Calculations on Co₅WTi₆ in #71 with EAM (force field) yield a volume of 14.8 Å³ per atom.

Calculations on the (11-20) facet of Li₂Ba₂SbBi in #187 (4.9 Å thick film) with DFT (LDA) (remark: doubtful: it includes the strain energy of another functional's geometry) yield a surface energy of 0.58 J/m².